First-principles data

crystal	system	functional	remark	result
gas-phase dissociative ionization e⁻ + Cu(OH)(Me-amd) → Cu(OH) + Me-amd⁺ (rearranged) + 2 e⁻	Me-amd: N,N'-dimethylacetamidinato	ωB97M-V//ωB97X-D3(BJ)	not checked against measurements	thermochemical onset at 0 K 10.84 eV
hydroxylated anatase TiO2(001), with 4.7 terminal OH per nm², after replacing 4.7 OH per nm² by Br	1.28 nm² supercell	r2SCAN+rVV10	-	VBM of the upper half of the slab vs. vacuum -7.51 eV; E_CBM − E_vac for the slab's top half -5.85 eV
gas-phase Ge(OH)3 fragmentation yielding Ge(OH)2 and OH	-	r2SCAN-D4//ωB97X-D3(BJ)	not checked against measurements	bond dissociation energy at 0 K 2.17 eV
thermal ALD of TiAl on Al-terminated γ-TiAl(110) from TiI4, then AlH3(N(CH3)3)	doses: 10 Pa for 2 s then 100 Pa for 10 s, with 5 s purges	a mean-field microkinetic model on RPBE//rev-vdW-DF2 (worse than guessing on published processes)	this model missed its lab check; some by-products' volatility is assumed; the cycles deposit an excess of the co-reactant's metal, off the film's composition; the co-reactant alone keeps depositing its own metal	net per-cycle Al growth at 400 °C 570 atoms/nm²; net per-cycle Ti growth at 400 °C 0.22 atoms/nm²
Fe-for-Al substitution at the (10-10) 180° domain wall of wurtzite-structure AlN	zigzag-type IDB*, defect charge state 0, defect coverage of one per 93 Å² of wall, planar wall displacement	r2SCAN+rVV10	not checked against measurements	migration barrier for the domain-wall step through the defect, easier direction 3.025 eV; activation energy for the domain wall to step through the defect (harder direction) 3.108 eV; overall energy barrier for the domain wall to pass the defect, easier direction 3.168 eV; overall energy barrier for the domain wall to pass the defect, harder direction 3.185 eV; clean-wall barrier for an equal wall area 3.109 eV
amorphous HfO2 surface with an OH density of 6.7 nm⁻²	bis(ethylcyclopentadienyl)ruthenium adsorbed on a full inhibitor layer of butylphosphonic acid (bound by BuPO3H2 + OH* → PC4H10O3* + H2O; 3.3 per nm²), 1.19 nm² surface unit cell, gas-phase pressure of 10 Pa	transition-state theory on rev-vdW-DF2//r2SCAN+rVV10	not checked against measurements; one patch of a glass that a learned potential made; with estimated vibrations	base-10 logarithm of the equilibrium fractional coverage of the intact adsorbate at 250 °C, without reactions -8.4
aqueous etching reaction in which HF acts with H3PO4 to split the Si–N bond of SiF3-NHSiH3 (a model cluster for Si3N4)	reactants plus 3 explicit H2O, preformed etchant complex conc. 1 M, associative mechanism	ωB97M-V/C-PCM//B3LYP-D4	this method missed its lab check; the change with temperature is unreliable; rough, as its top isn't a saddle; ωB97M-V's Si-N barriers are far below those from measured etch rates	log10 of the per-bond transition state theory rate in s⁻¹ at 80 °C with 1 M preformed etchant complex 4.2; log10 of the per-bond transition state theory rate in s⁻¹ at 160 °C with 1 M preformed etchant complex 4.1
substrate-free ZrO2 film 8 cation layers thick, cut parallel to the (001) plane of the tetragonal P42/nmc crystal	lattice allowed to relax in the film plane, areas evaluated as cut, nothing adsorbed, axes of the 3.6 × 3.6 × 5.2 Å cell	LDA on r2SCAN+rVV10 geometries	not checked against measurements; the film left that phase as it relaxed, and what it became depends on the search	surface excess energy per unit area relative to the parent crystal, averaged over both sides 1.276 J/m^2; energy measured from that of the bulk P21/c monoclinic structure 312.1 meV per cation; absolute value of the vacuum-level discontinuity across the film 0.00 eV
gadolinium-doped Hf0.5Zr0.5O2 in the polar Pca2_1 phase, Gd on 12.5% of cation sites with compensating V_O on 3.12% of O sites	mechanically free, single Hf14Zr14Gd4O62 SQS, monodomain, long axis as 1, polarization as 3, sign of P taken from the fluorite reference	GGA-PBEsol	not checked against measurements	e33 piezoelectric coefficient -0.72 C/m2; e31 piezoelectric coefficient 0.04 C/m2; e32 piezoelectric coefficient -1.05 C/m2; e15 piezoelectric coefficient 0.23 C/m2; e24 piezoelectric coefficient 0.77 C/m2
neutral Ti atom interacting with a neutral Cd atom in vacuum	lowest electronic state found, classical scattering, repulsive part of the potential, vs. center-of-mass energy	scalar-relativistic r2SCAN	not checked against measurements	momentum-transfer cross section at 100 eV 4.29 Å²; momentum-transfer cross section at 300 eV 2.58 Å²; momentum-transfer cross section at 1000 eV 1.39 Å²; momentum-transfer cross section at 3000 eV 0.718 Å²
gaseous V(NH2)2⁻	quintet, anion of: diamidovanadium	ωB97X-D3(BJ)	a ground state's spin is unsure; the ion may have a lower form	E_ZPE 1.274 eV; minimum harmonic frequency ω_min 92 cm⁻¹; ω_max (harmonic) 3594 cm⁻¹
the gas-phase dissociative ionization e⁻ + NbH3 → NbH2⁺ (rearranged) + H + 2 e⁻	-	PBE0-D3(BJ)//ωB97X-D3(BJ)	not checked against measurements; a structure keeps a stray imaginary mode	thermochemical onset at 0 K 9.69 eV
the reaction RuO(EtCp)* → Ru(EtCp)* + O* on Ru(10-15)	-	optB88-vdW//rev-vdW-DF2	the same calculation in rev-vdW-DF2 missed its lab check	energy barrier for the surface reaction from the adsorbed initial state 0.30 eV
clean Si0.25Ge0.75(001)-2×1	band of the symmetric Si-H stretch of SiH3 bonded to Si (one mode per cell) at the reacting site after the step SiH4(g) → SiH3* + H* (at the two atoms of one dimer (bare Si and bare Si)), 2.5 nm² cell	GGA-PBEsol	not checked against measurements; the product may have lower forms; rough, from few k-points	infrared intensity per cell, sum of the two in-plane polarizations 65 km/mol
AlH2(hfac) adsorbed on Al-terminated θ-CuAl2(001)	hfac: hexafluoroacetylacetonate	detailed balance with unit sticking on r2SCAN+rVV10//rev-vdW-DF2	the same calculation in rev-vdW-DF2 missed its lab check on binding energies	log10(k_des/s⁻¹) at 200 °C -12.5; log10(k_des/s⁻¹) at 300 °C -7.0; log10(k_des/s⁻¹) at 400 °C -3.1
H interstitial near the amorphous Al2O3/amorphous SiO2 interface	d = 2.1 Å from interface 1 into a-Al2O3, bonding: 1 O (q = +1), 2 Al (q = -1)	r²SCAN	one site in one model; a metastable level in HSE06; its depth differs with its charge; the same calculation in HSE06 missed its lab check	(+1/0) charge transition level above the VBM of amorphous Al2O3 3.84 eV; (0/-1) charge transition level above the VBM of amorphous Al2O3 1.18 eV
the aqueous cleavage of the Si-C bond of Si(OH)3-C≡CH (a cluster model of a low-k film, as made or after a plasma) by OH⁻	3 further explicit waters, etchant at 1 mol/L, associative path	ωB97M-V/SMD//B3LYP-D4	this method missed its lab check	Gibbs free energy barrier at 25 °C (largest rise from the reactants or any preceding minimum) 55.1 kJ/mol; base-10 logarithm of the per-bond Eyring rate in s⁻¹ at 25 °C and an etchant concentration of 1 mol L⁻¹ 3.1; per-bond log_10(k_TST/L mol⁻¹ s⁻¹) at 25 °C in the dilute limit 6.8
OH⁻-induced splitting of TiF3-OTi(OH)3 (TiO2 model cluster) at its Ti–O bond under aqueous conditions	hydrolytic pathway, 1 M etchant, 3 added explicit waters	PBE0-D3(BJ)/SMD//B3LYP-D4	this method missed its lab check; includes the metal's uptake of water; the metal may hold too few waters; forms with a further bridge, which can be much lower, were left out	free energy of the pre-reaction complex with respect to the isolated reactants at 25 °C -80.6 kJ/mol; free energy barrier to Ti–O bond breaking measured from the isolated reactants at 25 °C -39.2 kJ/mol; Gibbs free energy of the product complex relative to the separated reactants at 25 °C -62.6 kJ/mol
bare Cu(100)	ordered monolayer of the amine C18H39N (R-NH2 → RNH2*, R = octadecyl)	rev-vdW-DF2	this kind of calculation missed its lab check; at one density or more, not every molecule is bonded to the surface	surface density that minimises the energy per adsorbed molecule (3.94, 4.51 and 5.26 compared) 3.94 molecules/nm²
Cl dopant at the O site of amorphous In-Zn-O with cation ratio In:Zn = 1:2	charge +1, as a chloride ion, with Cl bonded to Zn at 2.30 Å, Zn at 2.48 Å, In at 2.51 Å, In at 2.85 Å	r²SCAN	a learned potential made the glass	ω_max of the defect (harmonic, host fixed) 284 cm⁻¹; Bader charge on that Cl atom -0.63 e
gas-phase reaction Fe(nacnac)3 → Fe(nacnac)2 + nacnac	nacnac: N,N'-dimethyl-2,4-pentanediiminato	PBE0-D3(BJ)	a ground state's spin is unsure	Fe-N bond distance to the departing ligand in the reactant complex 2.047 Å; total Wiberg-Mayer bond order to the dissociating ligand 0.77; QTAIM charge of the leaving ligand in the reactant -0.54 e; electronic dissociation energy with fragments kept at their geometries in the reactant 325 kJ/mol
amorphous Si3N4	reaction Si-N + H2 → Si-H + H-N of one molecule with one Si-N bond, mean over 3 typical bonds	PBE0-D3(BJ) on r2SCAN+rVV10 geometries	barely checked against measurements; a learned potential made the glass; probably about 0.2 eV too low, to judge by coupled cluster on molecules; many such bonds gave no path; at some sites the attacked bond doesn't fully break	E(TS) − E(free molecule) − E(empty glass) 2.17 eV; activation energy relative to the molecule's lowest-energy state next to the bond 1.37 eV
a-SiO2 with Si-CH3 species at an areal density of 4.1 nm⁻²	etch step (*O)3Si(CH3) + HCl(g) → (*O)2SiCl(CH3) + *OH (HCl breaking the Si-O back bond), Si center with bond distances of 1.62, 1.64 and 1.67 Å to O and 1.85 Å to C before reaction, 1.62 Å bond cleaved, 1.45 nm² simulation cell	RPBE//r2SCAN+rVV10	not checked against measurements; may include the release of crowding strain; one patch of a glass that a learned potential made; one site of one small amorphous model	ΔE (separated reactants → product) 0.73 eV
H-covered Si(001)-2×1, with its top layer of Ge	reaction H* + H* → H2(g) (recombinative desorption; both atoms leave one Ge atom) with both atoms from the first of two neighbouring top atoms that aren't dimerised (GeH-H and GeH-H), 2.36 nm² supercell	HSE06-D3(BJ)//r2SCAN+rVV10	not checked against measurements	ΔE to the non-interacting products (reaction energy) 0.97 eV; surface reaction energy excluding product desorption 1.11 eV